Computed values

compound, symmetry, theory, limiting solar efficiency of a film 100 nm thick [%], birefringence at 589 nm, refractive index at 589 nm, calculated height of the onset of absorption above the band gap [eV]
CuMgAsSe4, "I-4, no. 82", "an independent-particle absorption spectrum (r2SCAN+rVV10, shifted to HSE06's gap)", 25.1, 0.105, 3.11, 0.06
SnSbSe2Cl, R3m, "an independent-particle absorption spectrum (r2SCAN+rVV10, shifted to HSE06's gap)", 26.6, 1.415, 4.92, 0.03